Computed values

β-trisilicon tetranitride, As_N center, N site, CN = 3 (Si), d_avg = 1.74 Å, M = 1 μB (q = +1), 0 μB (q = 0), metastable at q = +1 | DFT-HSE06 (remark: one charge is never the lowest (negative U); such barriers missed their lab check, and real ones can be far lower) | classical barrier for hole capture at charge state 0 (configuration-coordinate diagram) 0.01 eV | Marcus-theory energy barrier to hole capture, initial charge 0 0.02 eV